First-principles data

Na3Ti2VTe6 [C2/m] / r2SCAN+rVV10 / onset of opposite-spin states below the top of the valence band 0.06 eV / onset of opposite-spin states above the bottom of the conduction band 0.25 eV
NaMgMoF6 [P-31c] / r2SCAN+U / onset of opposite-spin states below the top of the valence band 2.89 eV / onset of opposite-spin states above the bottom of the conduction band 0.00 eV
VSc₂ZnO₆ [P1, #1] / r2SCAN+U / onset of opposite-spin states below the top of the valence band 1.42 eV / onset of opposite-spin states above the bottom of the conduction band 0.69 eV
CaCrP₂O₈ [C2/m, #12] / r2SCAN+U / onset of opposite-spin states below the top of the valence band 0.20 eV / onset of opposite-spin states above the bottom of the conduction band 2.35 eV
Pb₂CuB₂O₆ [P2₁/c, #14] / r2SCAN+U / onset of opposite-spin states below the top of the valence band 0.05 eV / onset of opposite-spin states above the bottom of the conduction band 1.43 eV
V₄O₃F₅ [Cm, #8] / r2SCAN+U / onset of opposite-spin states below the top of the valence band 3.41 eV / onset of opposite-spin states above the bottom of the conduction band 1.67 eV
Mn₃Ni₂O₈ [Pmn2₁, #31] / r2SCAN+U / onset of opposite-spin states below the top of the valence band 0.00 eV / onset of opposite-spin states above the bottom of the conduction band 0.55 eV
V₂CrRbO₇ [P2/c, #13] / r2SCAN+U / onset of opposite-spin states below the top of the valence band 1.10 eV / onset of opposite-spin states above the bottom of the conduction band 0.01 eV